Simulation summary

| crystal | space group | case | theory | remark | only stable charge [e] |
|---|---|---|---|---|---|
| GaP | - | erbium dopant on a gallium site | HSE06 | - | 0.00 |
| AlGa3P4 | #215 | cerium dopant on a gallium site, an ordered alloy | DD-RSH-CAM | not checked against measurements | 0.00 |